{"compound": "BaSrAg2P2", "space_group": "P-3m1", "method": "hybrid DFT (HSE06)", "average volume per atom [Å^3/atom]": 25}
{"compound": "Ag2CdGeS2Te2", "space_group": "Fmm2", "method": "DFT-LDA", "lowest q = 0 optical phonon frequency ν_opt (minus sign if imaginary) [1/cm]": 16.17}
{"compound": "Ag2Au", "space_group": "I4/mmm", "system": "+3% isotropic strain within the (001) plane", "method": "HLE17", "calculated band gap Eg [eV]": 0.0}
{"compound": "RbCl2", "space_group": "I4/mmm", "method": "DFT (PBEsol)", "average volume per atom [Å^3/atom]": 34}
{"compound": "Li3VTe4", "space_group": "P-43m", "method": "DFT-LDA", "formation energy per atom [eV per atom]": -0.5}
{"compound": "YTiSi", "space_group": "P4/nmm", "method": "DFT (r2SCAN)", "average volume per atom [Å^3/atom]": 21}
{"compound": "Ca3Cd2Cu2As4", "space_group": "P-3m1", "system": "at the lattice parameters of Ca3Mg2Cu2As4", "method": "hybrid DFT (HSE06)", "calculated band gap Eg [eV]": 1.0}
{"compound": "MgBeGe2As4", "space_group": "I-4", "system": "on the lattice of MgBeSi2As4", "method": "SCAN0", "calculated minimum direct energy gap [eV]": 2.414}
{"compound": "MgH2CdO2Cl2", "space_group": "P3m1", "method": "DFT (PBEsol)", "formation energy per atom [eV per atom]": -1.5}
{"compound": "YAg4Al", "space_group": "F-43m", "system": "at the lattice parameters of YAg4In", "method": "hybrid DFT (HSE06)", "remark": "doubtful: the average over energy may be far from the value at the Fermi level itself, and can even change the other way", "density of electronic states g(E) within roughly 0.2 eV on either side of the Fermi level [states/eV per atom]": 0.135}
{"compound": "cubic Cs2NaAlF6", "space_group": "Fm-3m", "system": "-1% isotropic strain within the (001) plane", "method": "DFT (r2SCAN)", "calculated minimum direct energy gap [eV]": 8.051}
{"compound": "Ag2CdSnTe4", "space_group": "I-42m", "method": "TM", "formation energy per atom [eV per atom]": -0.1}
{"compound": "B11 TiAg", "space_group": "P4/nmm", "system": "+3.6% shear strain between [100] and [001]", "method": "DFT-LDA", "lowest q = 0 optical phonon frequency ν_opt (minus sign if imaginary) [1/cm]": 96.99}
{"compound": "InGaPAs", "space_group": "Pmm2", "system": "ε_[001] = -1.2%, uniaxial", "method": "TASK", "calculated minimum direct energy gap [eV]": 1.374}
{"compound": "Pt2As", "space_group": "I4/mmm", "method": "DFT-LDA", "density of electronic states g(E) within roughly 0.2 eV on either side of the Fermi level [states/eV per atom]": 0.294, "mean Fermi speed [10⁵ m/s]": 8.312}
{"compound": "NiAu2Zn", "space_group": "Fm-3m", "method": "PET-OMat-S (machine-learned potential)", "formation energy per atom [eV per atom]": -0.1}